Computed values

Hg2SiTe4 (space group I-4) was studied in r2SCAN+rVV10, where its formation energy equals -0.15 eV per atom.
tetragonal Cu3AsS4 was studied in r2SCAN, with the LDA for the positron, where its bulk positron lifetime equals 190 ps.
Within r2SCAN+rVV10, hafnium molybdenum oxide (Hf2MoO6) (space group P-1) is found to have a net magnetization of 0.00 μ_B/atom.
intermetallic TiV4W (space group C2/m) was studied in DFT (r2SCAN), where its bulk modulus B equals 155 GPa.
Within DFT (r2SCAN), praseodymium holmium oxide (Pr3HoO6) (space group R-3) is found to have a formation energy of -3.67 eV per atom.
The (130) surface of PtAuAsS2 (space group Cmc21) was studied in DFT (r2SCAN), where its γ_surf equals 0.51 J/m2.
intermetallic Ta4Ni9Cu3 (space group Pmm2) was studied in DFT-PBEsol, where its bulk modulus B equals 233 GPa.
The (11-2) facet of BaGe(AsO4)2 (space group C2/m) was studied in DFT (r2SCAN), where its ionization potential equals 7.75 eV.